HgCdTeS (#9)
functional: DFT-PBEsol
volume: 29 A^3/atom

Bi3Mg3Ca (#148), neutral antisite Ca on the Mg sublattice (Ca_Mg), 28-atom cell, from the pure elements
functional: DFT-r2SCAN
remark: doubtful: it includes the strain energy of another functional's geometry
formation enthalpy: -0.4 eV

SnCdAsSb(010) slab (#9), 17.9 Å film
functional: DFT-HSE06
remark: doubtful: it includes the strain energy of another functional's geometry
γ_surf: 0.5 J m-2

CrPrO4 (#141)
functional: DFT-r2SCAN
N(E) within ~0.4 eV of E_F: 0.615 states/eV per atom
spin polarisation in the vicinity of the Fermi level: 100 %
largest on-site spin moment: 1.838 Bohr magnetons

tetragonal BaO2 (I4/mmm), Zr substituting for Ba, 1 in 16
functional: DFT-r2SCAN
remark: doubtful: the cells may differ in a second way, such as a distortion that only some of them made, so their differences needn't come from the stated change
energy of substitution: -1.8 eV

Co8Pt3 (C2/m), (100) surface, 11.7 Å film
functional: vdW-DF2
remark: doubtful: it includes the strain energy of another functional's geometry
γ_surf: 1.8 J m-2

HfTiCoIn (P4mm), (110) surface, 8.4 Å film
functional: vdW-DF2
total magnetic moment per atom: 0.0 μB/atom

GeSi5(001) slab (#13), 16.4 Å film, hydrogen-capped
functional: DFT-HSE06
remark: doubtful: the cell's symmetry or starting geometry may have kept it from a lower structure
computed smallest valence-to-conduction band gap at the same k-point: 1.414 eV

Sc4CSe3 (#139)
functional: DFT-r2SCAN
mass per unit volume: 4.741 g/cc
mean nearest-neighbor separation: 2.483 angstrom
lattice constant a: 5.285 angstrom
c lattice constant: 10.75 angstrom
average distance d_avg from Se to the 6 nearest atoms: 2.735 angstrom

TiZr2Si2(100) slab (#127), 6.8 Å film
functional: GAM
E_vac − E_F: 3.4 eV

CsAc2F7 (Cmmm), (100) surface, 15.5 Å film
functional: HISS+SOC
computed smallest valence-to-conduction band gap at the same k-point: 8.096 eV

InPdPtY (#186), Sr dopant on an Y site (Sr_Y), 1 in 8
functional: DFT-HSE06
N(E) within ~0.4 eV of E_F: 0.458 states/eV per atom

Al3Ru2 (#139), Cu dopant on a Ru site (Cu_Ru), 1 in 10
functional: rVV10
N(E) within ~0.4 eV of E_F: 0.289 states/eV per atom

TiHfGe2O8 (#3), neutral Ge vacancy defect (Vac_Ge) (site 2 of 2), 24-atom cell, from the pure elements
functional: DFT-r2SCAN
formation enthalpy: 11.0 eV

Ni9PdCo3Fe3 (#6)
functional: BEEF-vdW
N(E) within ~0.4 eV of E_F: 1.028 states/eV per atom
spin polarisation in the vicinity of the Fermi level: -64.34 %
largest on-site spin moment: 2.807 Bohr magnetons

CrTi3Cu2S8 (#166), Sb dopant on a S site (Sb_S) (next to 1 Cu and 3 Ti), 1 in 16
functional: MACE-MPA-0 (machine-learned potential)
remark: not the ground state
energy of substitution: 2.4 eV